DFT results

Crystal & Space group & Theory & Energy of mixing from HfS2 and ZrS2 in the R-3m structure [meV/atom] \\
\hline
HfZrS4 & P2/m & HSE06+D3 & 1.102 \\